First-principles data

CuAl2-type Ta2Ni (I4/mcm) | HSE06 | formation energy -0.2 eV/atom
AgNi₂Au₂Sn (Imm2, No. 44) | PET-OMat-S (machine-learned potential) | formation energy 0.0 eV/atom
Sc₂Hf₂O₇ (C2/m, No. 12) | PBEsol | formation energy -3.4 eV/atom
RbKAu₂Se₂ (P3̄m1, No. 164) | LDA | formation energy -0.6 eV/atom
Ag₂AuGaF₆ (C2/m, No. 12) | PET-MAD-S 1.6 (machine-learned potential) | formation energy -1.8 eV/atom
Ba₂SrCaO₈ (Immm, No. 71) | r²SCAN | formation energy -2.0 eV/atom
Ti₃Mn₃IrRh₂Sn₃ (Imm2, No. 44) | r²SCAN+rVV10 | formation energy -0.4 eV/atom
ScCa2BiO6 (R3) | mBEEF | formation energy -2.7 eV/atom
KBeBr₃ (Cmc2₁, No. 36) | HSE06 | formation energy -1.5 eV/atom
KLiMgO₂ (C2/m, No. 12) | r²SCAN | formation energy -2.1 eV/atom
baddeleyite-type NbNO | PBEsol | formation energy -1.9 eV/atom
Sc3RuGaAl2Ge2 (Amm2) | PET-OMat-S (machine-learned potential) | formation energy -0.7 eV/atom